Computed values

| compound | system | functional | remark | result |
|---|---|---|---|---|
| substrate-free Hf0.5Zr0.5O2 film with a thickness of 6 cation layers, cut parallel to the (001) plane of the polar Pca21 crystal | polar axis c, Hf and Zr in alternate planes, with 2 × (O replaced by NH) on each face per 26 Å² cell, faces named by its polarization as cut | r2SCAN+rVV10 | not checked against measurements; the film left that phase as it relaxed, and what it became depends on the search; rough, as the bare film leaves this phase | energy of reaction of the bare film with NH3 to release H2O, per O replaced by NH (exothermic if negative) 0.947 eV |
| a free-standing (100) film of 8 cation layers cut from tetragonal (P42/nmc) HfO2 | indexed on a 3.6 × 3.6 × 5.2 Å cell, with 3 × (O replaced by NH) on each face per 37 Å² cell | PBEsol on r2SCAN+rVV10 geometries | not checked against measurements; it may have no barrier to the lower form; rough, as the bare film leaves this phase; only metastable | energy of reaction of the bare film with NH3 to release H2O, per O replaced by NH (exothermic if negative) 1.048 eV |
| substrate-free ZrO2 film with a thickness of 6 cation layers, cut parallel to the (001) plane of the polar Pca21 crystal | polar axis c, with 1 H2O taken up on each face per 27 Å² cell, faces named by its polarization as cut | one-shot HSE06 on r2SCAN+rVV10 orbitals and geometries | the same calculation in r2SCAN+rVV10 missed its lab check; the film left that phase as it relaxed, and what it became depends on the search; rough, as the bare film leaves this phase | average adsorption energy E_ads per H2O molecule, referenced to the clean slab (negative if favourable) -1.704 eV |